Compound & Case & Theory & Remark & Result \\
\hline
a-TiO2 with an OH site density of 4.1 sites/nm² & inhibitor layer of aniline (bound by aniline + OH* → C6H6N* + H2O), cell footprint 1.46 nm² & rev-vdW-DF2//r2SCAN+rVV10 & r2SCAN+rVV10 missed its lab check on layers' densities and losses; one patch of a glass that a learned potential made & stepwise reaction energy per added molecule for a coverage increase from 0 to 0.7 molecules/nm² 0.08 eV; stepwise reaction energy per added molecule for a coverage increase from 0.7 to 1.4 molecules/nm² 0.36 eV; stepwise reaction energy per added molecule for a coverage increase from 1.4 to 2 molecules/nm² 0.36 eV \\
a-HfO2 with an OH site density of 6.7 sites/nm² & inhibitor layer of butyltrihydroxysilane (bound by Si(nBu)(OH)3 + OH* → SiC4H11O3* + H2O), cell footprint 1.19 nm² & HSE06-D3(BJ)//r2SCAN+rVV10 & r2SCAN+rVV10 missed its lab check on layers' densities and losses; one patch of a glass that a learned potential made; sensitive to the site; some protons have moved & stepwise reaction energy per added molecule for a coverage increase from 0 to 0.8 molecules/nm² -1.77 eV; stepwise reaction energy per added molecule for a coverage increase from 0.8 to 1.7 molecules/nm² -1.43 eV; stepwise reaction energy per added molecule for a coverage increase from 1.7 to 2.5 molecules/nm² -1.03 eV; stepwise reaction energy per added molecule for a coverage increase from 2.5 to 3.3 molecules/nm² -1.12 eV; stepwise reaction energy per added molecule for a coverage increase from 3.3 to 4.2 molecules/nm² -0.51 eV; stepwise reaction energy per added molecule for a coverage increase from 4.2 to 5 molecules/nm² -0.11 eV \\